cubic BaCl2 (Fm-3m), (110) surface, 10.3 Å film by PBE → mean distance to the nearest neighbour 3.091 Å, distance between the film's outermost nuclei 7.953 Å, shortest distance between two atoms 3.046 Å
orthorhombic Li<sub>2</sub>Mg (Cmcm, #63), (100) surface, 9.8 Å thick by PBE+D3(BJ) → work function 3.7 eV
ThZn4 (I4/mmm), neutral Zn vacancy (5-fold site), under -1.5% of biaxial strain in the (001) plane, 25-atom cell by PBEsol → density of states within about 0.4 eV of the Fermi level 0.670 states/eV per atom
rhombohedral ordered Si<sub>0.5</sub>Ge<sub>0.25</sub>Sn<sub>0.25</sub> (R3m, #160), (11-20) surface, H-terminated 6.1 Å slab by PBE → computed band gap 1.6 eV